Simulation summary

Compound	Symmetry	Functional	ρλ figure of merit along the worst transport axis [×10⁻¹⁶ Ω m²]
BaGa7	C2/m	DFT (r2SCAN)	31.4